At the DFT (PBEsol) level, the V-Al compound V2Al5 (P4/mbm) (+0.5% strain applied along the [100] axis) shows a lattice constant c of 2.694 Å, a density of 3.622 g/cm³, a mean distance to the nearest neighbour of 2.668 Å, a shortest distance from Al to its first shell of neighbours of 2.646 Å, a longest distance from Al to its first shell of neighbours of 2.932 Å and a mean transverse strain of -0.088 %.